First-principles data

When Σ3 (111)[1-10] symmetric tilt grain boundary of CsCl-structured NiAl with substitutional Mg on Al sites (boundary loaded with 1.76 solute atoms per nm²) is calculated with r2SCAN meta-GGA, the shortest Mg-Ni contact is 2.66 Å, the shortest Mg-Al contact is 2.93 Å, the net Bader charge of the Mg solute atom is 1.60 e and the additional expansion perpendicular to the boundary plane vs. the clean boundary is 0.04 Å.